Q: What does ωB97M-V/SMD//B3LYP-D4 with no outer waters give for the aqueous species Y(H3SiO4)2(H2O)6⁺ (dodecahedral, singlet, ligand bound by 2 O, protonated at O ×6; ligand, in any protonation state: silicate)?
A: The IAO partial charge of Y is 1.38 e, the mean IAO group charge of a coordinated H3SiO4 unit is -0.62 e, the average intrinsic atomic orbital (IAO) charge per coordinated water molecule is 0.14 e and the partial charge on the most positive H atom from intrinsic atomic orbital analysis is 0.431 e.